{"compound": "reaction CH3OH* → CH3* + OH* on Rh(111) precovered with 2.5 Me-amd per nm²", "system": "1.57 nm² cell, Me-amd: N,N'-dimethylacetamidinate", "method": "RPBE//rev-vdW-DF2", "remark": "not checked against measurements", "reaction energy for separately adsorbed reactants and products [eV]": 0.50}